Computed values

* HfZr₂N₃ (001) (space group I4/mmm), 20.6 Å film: r2SCAN density of electronic states g(E) within roughly 0.2 eV on either side of the Fermi level 0.331 states/eV per atom
* FeRu (110) (space group P4/mmm), 7.3 Å film: PBE (remark: doubtful) density of electronic states g(E) within roughly 0.2 eV on either side of the Fermi level 1.566 states/eV per atom
* NbCo₂Al (110) (space group P4/mmm), 7.8 Å film: PBEsol density of electronic states g(E) within roughly 0.2 eV on either side of the Fermi level 1.068 states/eV per atom
* NiSi (space group Pmmn), (110) surface, 6.6 Å film: PBEsol density of electronic states g(E) within roughly 0.2 eV on either side of the Fermi level 0.313 states/eV per atom